r2SCAN on HSE06 geometries predicts that the Al-B pair (Al_B–B_N) in h-BN (at the measured lattice, charge +3, spin 1/2, about Cs symmetry, nucleus: B with 3 N at 1.43 to 1.55 Å, 2.47 Å from the atom with the most spin) (remark: in a test radical the isotropic part was over 25% off the all-electron value) has an a_iso(¹¹B) of 14.1 MHz and a ¹¹B anisotropic hyperfine constant b (A∥ = a + 2b) of -0.94 MHz. r2SCAN on HSE06 geometries predicts that the B-B pair (B_C–B_Si) in 3C-CSi (3C polytype, charge +1, spin 1/2, about Cs symmetry, nucleus: B with 3 C at 1.64 Å, part of the defect, 2.51 Å from the atom with the most spin) (remark: probably depends on the cell's size; in a test radical the isotropic part was over 25% off the all-electron value) has an a_iso(¹¹B) of -1.81 MHz and a ¹¹B anisotropic hyperfine constant b (A∥ = a + 2b) of -0.45 MHz.